Compound, Symmetry, Case, Method, Remark, Result
AgGaS2O8, C2/m, -, PBEsol, -, volume 12.5 Å³/atom
Zr3O, P6322, "Pb substituting for Zr, 1 in 18", BEEF-vdW, -, density of states within about 0.4 eV of the Fermi level 0.702 states/eV per atom
TaNb7P8, Amm2, "neutral niobium monovacancy (V(Nb)) (site 3 of 5), 32-atom supercell, referenced to the pure elements", SevenNet-l3i5+D3(BJ) (machine-learned potential), -, formation energy 3.65 eV
Ti6TaCo5, Immm, "(001) surface plane, 18.9 Å thin film", r2SCAN, doubtful, net magnetic moment 0.19 μB/atom
SnSiC4N8, P-43m, -, PET-MAD-S 1.6 (machine-learned potential), doubtful: the cell and its end members may not have kept one structure, energy of mixing from SiC2N4 and SnC2N4 in the Pn-3m structure 1.134 meV/atom
MnIrCoAl, F-43m, "(110) surface plane, 6.2 Å thin film", PBEsol+DMFT, -, largest lasting moment of a d shell in the paramagnet 3.692 μB; largest instantaneous moment of a d shell 3.831 μB
K2SrBe2F8, R-3m, "lithium replacing beryllium (Li(Be)), 1 out of 8", r2SCAN, -, computed widest gap near the Fermi level 8.148 eV; computed gap between filled and empty levels 0.000 eV
WAs2, C2/m, "lithium replacing tungsten (Li(W)), 1 out of 12", PBEsol, -, substitution energy -0.38 eV
FeCo2Ga, Fm-3m, "Zn substituting for Co, 6.25% Zn", r2SCAN, -, density of states within about 0.4 eV of the Fermi level 0.331 states/eV per atom; spin polarisation near the Fermi level -0.56 %; net spin moment of the cell 42.31 μB; largest spin moment on one atom 2.950 μB
FeNi5Pt8In2, Fmmm, -, MACE-MPA-0 (machine-learned potential), -, formation energy -0.21 eV/atom
Ca3Cu7Ga2, C2/m, -, HSE06, -, density of states within about 0.4 eV of the Fermi level 0.377 states/eV per atom
Pt2Ni, I4/mmm, -, rVV10, -, volume 14.6 Å³/atom
Mn2PtNi9, P-3m1, "(0001) surface, 18.4 Å film", r2SCAN, -, density of states within about 0.2 eV of the Fermi level 0.778 states/eV per atom; largest spin moment on one atom 3.914 μB
CsBiSTe, R3m, -, r2SCAN, -, lattice constant a 4.399 Å; lattice constant c 25.63 Å
Na3InCl6, P-31c, -, HSE06, -, computed widest gap near the Fermi level 5.342 eV; computed gap between filled and empty levels 5.342 eV
AgSn4Sb5, I4/mmm, "(100) surface plane, 8.5 Å thin film", PBEsol, doubtful: this method may have relaxed the cell to another structure than the given one, surface energy 0.41 J/m2
ScFe4P2, P4_2/mnm, "(100) surface plane, 10.2 Å thin film", HSE06, doubtful: it includes the strain energy of another functional's geometry, surface energy 1.81 J/m2
TbCu4In, F-43m, "silver replacing copper (Ag(Cu)), 1 out of 16", HSE06, -, density of states within about 0.4 eV of the Fermi level 0.132 states/eV per atom; spin polarisation near the Fermi level -7.02 %; net spin moment of the cell 24.07 μB; largest spin moment on one atom 6.046 μB
Zr6FeGa2, P-62m, "neutral nitrogen interstitial (N(i)), 27-atom supercell, referenced to the pure elements", MACE-MPA-0 (machine-learned potential), -, formation energy -2.89 eV
MgTaRh2, I4/mmm, "(100) surface plane, 8.4 Å thin film", r2SCAN, -, mean distance to the nearest neighbour 2.638 Å; distance between the film's outermost nuclei 7.236 Å; shortest distance between two atoms 2.587 Å
AgCd2GaSe4, Pm, "germanium replacing gallium (Ge(Ga)), 1 out of 4", PET-OMat-S (machine-learned potential), -, substitution energy 0.81 eV
TiTaW2, F-43m, "neutral oxygen interstitial (O(i)), 32-atom supercell, referenced to the pure elements", HSE06, doubtful: it includes the strain energy of another functional's geometry, formation energy -3.14 eV
TaAlCo4, F-43m, -, AM05, -, density of states within about 0.4 eV of the Fermi level 1.273 states/eV per atom
cubic double perovskite Sr2AlNbO6, -, "indium replacing niobium (In(Nb)), 1 out of 4", HSE06, -, computed gap between filled and empty levels 0.000 eV
Ag10Au2AlSn3, Pmm2, short dopant–dopant distance, HSE06, doubtful: it includes the strain energy of another functional's geometry, interaction energy of the pair (negative for attraction) 0.110 eV
BaSi2, P6/mmm, "Fe substituting for Si, 1 in 24", PBEsol, -, density of states within about 0.4 eV of the Fermi level 0.493 states/eV per atom; spin polarisation near the Fermi level -6.21 %; net spin moment of the cell 1.407 μB; largest spin moment on one atom 1.534 μB
Ta4Pt4AlIn3, P-43m, -, HSE06, -, computed band gap 1.46 eV
Cs2Ni3S4, Fmmm, "(110) surface plane, 10.1 Å thin film", HSE06, "doubtful: the run may have ended in a false, metastable or unconverged electronic or spin state", largest spin moment on one atom 0.814 μB
Ga7As5Sb2, Cm, "Si substituting for Sb (site 1 of 2), 1 in 6", HSE06, -, substitution energy 0.77 eV
Mo2VSe6, Cm, -, vdW-DF-C09, doubtful: it includes the strain energy of another functional's geometry, formation energy -0.67 eV/atom
UNi2Al3, Cmmm, "neutral aluminum monovacancy (V(Al)) (site 1 of 2), 36-atom supercell, referenced to the pure elements", rVV10, doubtful: it includes the strain energy of another functional's geometry, formation energy 2.17 eV
Ti4As3, I-43d, -, r2SCAN, -, lattice constant a 7.663 Å